First-principles data

According to r2SCAN+rVV10, Bi<sub>2</sub>Te<sub>2</sub>S [R3m] has a mean Bader basin volume V<sub>Bader</sub> of Bi of 25.8 Å^3, a mean Bader basin volume V<sub>Bader</sub> of Te of 38.2 Å^3 and a mean Bader basin volume V<sub>Bader</sub> of S of 30.5 Å^3.
According to r2SCAN+rVV10, C<sub>17</sub>H<sub>15</sub>NO<sub>2</sub>S [P-1] has a heat of formation of -0.1 eV/atom.